Calculations on SiI3* → SiI2* + I* on the Si-terminated NiSi2(111) surface with rev-vdW-DF2 (remark: this method missed its lab check; an earlier saddle may be higher; no saddle was found on the path; a reactant or product has no intact minimum) yield an energy of the highest point on the proposed path relative to the adsorbed reactant of 0.10 eV.
With a mean-field microkinetic model on optB88-vdW//rev-vdW-DF2 (worse than guessing on published processes), we obtain for thermal ALD of RhSi on silicon-terminated RhSi(011) (MnP structure type, b < a < c) with RhH(PF3)4 as the precursor followed by SiH3CH3 as the co-reactant (doses: 10 Pa for 2 s then 100 Pa for 10 s, with 5 s purges) (remark: this model missed its lab check; growth from the precursor alone may be false; saturation is unsure, as dense layers rebuild the surface; self-limited growth, with solid SiP favoured) a net Rh GPC at 400 °C of 0.31 atoms/nm² and a net Si GPC at 400 °C of 0.42 atoms/nm².
With transition-state theory on ωB97M-V//r2SCAN+rVV10, we obtain for the reaction Ru(tmm)(CO)3 → Ru(tmm)(CO)2* + CO (Ru(tmm)(CO)3 = tricarbonyl(trimethylenemethane)ruthenium) on amorphous Si2N2O substrate exposing 1.7 NH2, 3.4 OH and 3.4 NH sites per square nanometer (10 Pa gas pressure, 1.18 nm² cell) (remark: r2SCAN+rVV10 missed its lab check on sticking probabilities; its edge-sharing tetrahedra may be unusually reactive; one patch of a glass that a learned potential made; the slab has a lower form; with estimated vibrations) a log10 of the net turnover frequency in s⁻¹ at 150 °C, neglecting competing reactions of -11.2, a log10 of the net turnover frequency in s⁻¹ at 250 °C, neglecting competing reactions of -9.1, a log10 of the net turnover frequency in s⁻¹ at 350 °C, neglecting competing reactions of -7.6 and a log10 of the net turnover frequency in s⁻¹ at 450 °C, neglecting competing reactions of -6.5.
With r2SCAN meta-GGA, we obtain for interstitial H next to a C dopant on a Si site in β-trisilicon tetranitride (total magnetic moment 1 μB for q = 0 and 0 μB for q = -1, metastable configuration at q = -1) (remark: one charge is never the lowest (negative U); it has rearranged away from the named sites; such values missed their lab check) an emission FWHM at 0 K for hole capture in charge state -1 of 0.57 eV.
Calculations on a Cl atom (in HCl, which has no bond to the surface; bonded to H) of reacted PCl3 (split into Cl2P (on O) and HCl (with H from the slab, with no bond to the surface)) on amorphous Al2O3 with 7.2 OH per nm² (coverage 0.90 per nm²) with r2SCAN+rVV10 (remark: one small patch, and a learned potential made the glass; the surface is metastable, as it has a lower form; other products may be lower) yield a length of the Cl–H bond of 1.29 Å and a height relative to the topmost heavy atom of the surface before adsorption of 0.8 Å.
Calculations on a stack of monoclinic HfO2(001) between TaC(001) electrodes with r2SCAN meta-GGA (remark: one small model of the interface) yield an interfacial electron transfer into the electrode per unit area (Bader charge analysis) of -1.00 per nm².
Calculations on thermal ALD of Mo on Mo(110) from MoOCl4, then N2H4 (doses: 10 Pa for 2 s then 100 Pa for 10 s, with 5 s purges) with a mean-field microkinetic model on r2SCAN+rVV10//rev-vdW-DF2 (worse than guessing on published processes) (remark: this model missed its lab check; saturation is unsure, as dense layers rebuild the surface; no growth of Mo, with solid MoO2 favoured; that may be false, as this functional puts deposition too far uphill; not yet steady) yield a net Mo GPC at 100 °C of 0.00 atoms/nm².
Calculations on the (30-31)[1-210] symmetric tilt grain boundary in AlB2-type TiB2 with RPBE (remark: not checked against measurements) yield a work of separation of the interface of 5.12 J m-2.